DFT results

| Compound | Space group | Theory | Result |
|---|---|---|---|
| cubic Mg$_3$Ir$_2$Ga | #227 | r2SCAN meta-GGA | states at Fermi level with spin-orbit coupling 0.34 per eV per atom |
| trigonal FrSm(SeO$_4$)$_2$ | #147 | r2SCAN meta-GGA | nearest neighbours (Se–O) 1.62 Å; nearest neighbours (Sm–O) 2.31 Å; nearest neighbours (Fr–O) 3.35 Å |